Calculated properties

Compound & Symmetry & Functional & Result \\
\hline
cubic strontium yttrium ruthenate & #225 & r2SCAN & magnitude of e²qQ/h at the O site 2.53 MHz; highest NQR transition frequency for O 0.760 MHz \\
tetragonal Sr$_{2}$LaInO & #123 & r²SCAN+rVV10 & magnitude of e²qQ/h at the La site 35.0 MHz; highest NQR transition frequency for La 7.51 MHz; principal component of the electric field gradient at the indium site -0.52 ×10²¹ V/m²; quadrupole asymmetry parameter for indium 0.00; magnitude of e²qQ/h at the In site 9.70 MHz; highest NQR transition frequency for In 1.62 MHz \\
K2HfBr6 & P21/c & r²SCAN+rVV10 & magnitude of e²qQ/h at the Hf site 165 MHz; highest NQR transition frequency for Hf 33.8 MHz \\
tetragonal MgAl$_{2}$GeN$_{4}$ & #121 & r2SCAN & magnitude of e²qQ/h at the Al site 2.87 MHz; highest NQR transition frequency for Al 0.861 MHz; principal component of the electric field gradient at the germanium site -3.10 ×10²¹ V/m²; quadrupole asymmetry parameter for germanium 0.00; magnitude of e²qQ/h at the Ge site 14.7 MHz; highest NQR transition frequency for Ge 2.45 MHz \\
tetragonal SrEu$_{2}$Ti$_{2}$O$_{7}$ & #139 & r2SCAN & magnitude of e²qQ/h at the Eu site 323 MHz; highest NQR transition frequency for Eu 96.8 MHz; principal component of the electric field gradient at the titanium site 0.99 ×10²¹ V/m²; quadrupole asymmetry parameter for titanium 0.02; magnitude of e²qQ/h at the Ti site 5.93 MHz; highest NQR transition frequency for Ti 1.27 MHz \\
Hf10Ga3Sb3 & P-62m & r2SCAN & magnitude of e²qQ/h at the Sb site 128 MHz; highest NQR transition frequency for Sb 34.2 MHz \\
rhombohedral Cs$_{2}$RbNp$_{3}$O$_{12}$ & #166 & r2SCAN & magnitude of e²qQ/h at the Rb site 3.34 MHz; highest NQR transition frequency for Rb 1.67 MHz; principal component of the electric field gradient at the neptunium site 113 ×10²¹ V/m²; quadrupole asymmetry parameter for neptunium 0.13 \\
monoclinic Co$_{2}$Ni$_{2}$Pt & #12 & r2SCAN & magnitude of e²qQ/h at the Ni site 2.05 MHz; highest NQR transition frequency for Ni 1.07 MHz \\
tetragonal Rb$_{2}$NbOCl$_{5}$ & #107 & r²SCAN+rVV10 & magnitude of e²qQ/h at the Nb site 107 MHz; highest NQR transition frequency for Nb 17.9 MHz; principal component of the electric field gradient at the oxygen site -5.84 ×10²¹ V/m²; quadrupole asymmetry parameter for oxygen 0.00; magnitude of e²qQ/h at the O site 3.61 MHz; highest NQR transition frequency for O 1.08 MHz \\
hexagonal cesium lithium molybdate & #173 & r2SCAN & magnitude of e²qQ/h at the Li site 0.018 MHz; highest NQR transition frequency for Li 0.009 MHz; principal component of the electric field gradient at the molybdenum site 1.19 ×10²¹ V/m²; quadrupole asymmetry parameter for molybdenum 0.00; magnitude of e²qQ/h at the Mo site 0.635 MHz; highest NQR transition frequency for Mo 0.190 MHz \\
SrCuSbS3 & P21/m & r2SCAN & magnitude of e²qQ/h at the Cu site 8.27 MHz; highest NQR transition frequency for Cu 4.32 MHz; principal component of the electric field gradient at the antimony site -5.29 ×10²¹ V/m²; quadrupole asymmetry parameter for antimony 0.23; magnitude of e²qQ/h at the Sb site 69.5 MHz; highest NQR transition frequency for Sb 20.6 MHz \\
orthorhombic CsKSnO$_{3}$ & #63 & r2SCAN & magnitude of e²qQ/h at the K site 2.80 MHz; highest NQR transition frequency for K 1.60 MHz; principal component of the electric field gradient at the tin site 6.62 ×10²¹ V/m²; quadrupole asymmetry parameter for tin 0.76 \\
orthorhombic SrPd & #62 & r2SCAN & magnitude of e²qQ/h at the Pd site 105 MHz; highest NQR transition frequency for Pd 30.2 MHz \\
monoclinic K$_{3}$Ca$_{2}$RuO$_{6}$ & #12 & r2SCAN & magnitude of e²qQ/h at the Ru site 6.85 MHz; highest NQR transition frequency for Ru 2.05 MHz \\
tetragonal La$_{2}$PdIn & #123 & r2SCAN & magnitude of e²qQ/h at the Pd site 19.8 MHz; highest NQR transition frequency for Pd 5.95 MHz; principal component of the electric field gradient at the indium site -11.3 ×10²¹ V/m²; quadrupole asymmetry parameter for indium 0.00; magnitude of e²qQ/h at the In site 210 MHz; highest NQR transition frequency for In 35.0 MHz \\
MgPt3Ga2 & P6/mmm & r2SCAN & magnitude of e²qQ/h at the Ga site 41.1 MHz; highest NQR transition frequency for Ga 20.6 MHz \\
C8H3F2NO & P212121 & r²SCAN+rVV10 & magnitude of e²qQ/h at the N site 4.17 MHz; highest NQR transition frequency for N 3.18 MHz \\
tetragonal Ca$_{2}$Pd$_{4}$GeSi$_{3}$ & #115 & r2SCAN & magnitude of e²qQ/h at the Ge site 47.6 MHz; highest NQR transition frequency for Ge 7.93 MHz \\
triclinic C$_{14}$H$_{6}$BiClN$_{2}$O$_{4}$ & #2 & r²SCAN+rVV10 & magnitude of e²qQ/h at the Cl site 31.3 MHz; highest NQR transition frequency for Cl 15.6 MHz \\
trigonal MgTiWO$_{6}$ & #163 & r2SCAN & magnitude of e²qQ/h at the O site 1.09 MHz; highest NQR transition frequency for O 0.297 MHz \\
orthorhombic CoGaAl$_{2}$ & #63 & r2SCAN & magnitude of e²qQ/h at the Ga site 36.0 MHz; highest NQR transition frequency for Ga 18.7 MHz; principal component of the electric field gradient at the aluminum site -1.40 ×10²¹ V/m²; quadrupole asymmetry parameter for aluminum 0.53; magnitude of e²qQ/h at the Al site 4.98 MHz; highest NQR transition frequency for Al 1.42 MHz \\
Ir2TiGe & I4/mmm & r2SCAN & magnitude of e²qQ/h at the Ge site 17.8 MHz; highest NQR transition frequency for Ge 2.96 MHz \\
tetragonal MnNi$_{2}$ZnN & #123 & r2SCAN & magnitude of e²qQ/h at the Ni site 3.66 MHz; highest NQR transition frequency for Ni 1.85 MHz; principal component of the electric field gradient at the zinc site 0.62 ×10²¹ V/m²; quadrupole asymmetry parameter for zinc 0.00; magnitude of e²qQ/h at the Zn site 1.83 MHz; highest NQR transition frequency for Zn 0.549 MHz \\
monoclinic MgCu$_{6}$Al$_{2}$ & #15 & r2SCAN & magnitude of e²qQ/h at the Al site 1.45 MHz; highest NQR transition frequency for Al 0.390 MHz \\
tetragonal VPd$_{2}$Au$_{2}$ & #139 & r2SCAN & magnitude of e²qQ/h at the Pd site 26.1 MHz; highest NQR transition frequency for Pd 7.21 MHz \\
rhombohedral CaIn$_{2}$HfO$_{6}$ & #146 & r2SCAN & magnitude of e²qQ/h at the Hf site 881 MHz; highest NQR transition frequency for Hf 189 MHz \\
monoclinic Mg$_{2}$Pt$_{3}$Zn$_{2}$ & #12 & r2SCAN & magnitude of e²qQ/h at the Zn site 15.4 MHz; highest NQR transition frequency for Zn 4.62 MHz \\
shirokshinite (KNaMg$_{2}$Si$_{4}$O$_{10}$F$_{2}$) & - & r2SCAN & magnitude of e²qQ/h at the Na site 1.56 MHz; highest NQR transition frequency for Na 0.780 MHz; principal component of the electric field gradient at the magnesium site -0.36 ×10²¹ V/m²; quadrupole asymmetry parameter for magnesium 0.01; magnitude of e²qQ/h at the Mg site 1.74 MHz; highest NQR transition frequency for Mg 0.522 MHz \\
La12Co6Ag & Im-3 & r2SCAN & magnitude of e²qQ/h at the Co site 36.0 MHz; highest NQR transition frequency for Co 7.69 MHz \\
orthorhombic La$_{3}$Co$_{2}$Ge$_{2}$ & #71 & r2SCAN & magnitude of e²qQ/h at the Ge site 9.88 MHz; highest NQR transition frequency for Ge 1.55 MHz \\
hexagonal Sc$_{3}$PtCu$_{2}$In$_{3}$ & #189 & r2SCAN & magnitude of e²qQ/h at the Cu site 20.8 MHz; highest NQR transition frequency for Cu 10.4 MHz; principal component of the electric field gradient at the indium site 6.56 ×10²¹ V/m²; quadrupole asymmetry parameter for indium 0.78; magnitude of e²qQ/h at the In site 122 MHz; highest NQR transition frequency for In 19.4 MHz \\
rhombohedral Nb$_{2}$Rh$_{3}$In$_{2}$ & #166 & r2SCAN & magnitude of e²qQ/h at the In site 77.0 MHz; highest NQR transition frequency for In 12.8 MHz \\